Simulation summary

Within r2SCAN+U, Ca2HfVO6 (#12) is found to have an average Ca Bader charge of 1.61 e, an average Hf Bader charge of 2.65 e, an average V Bader charge of 2.25 e and an average O Bader charge of -1.35 e.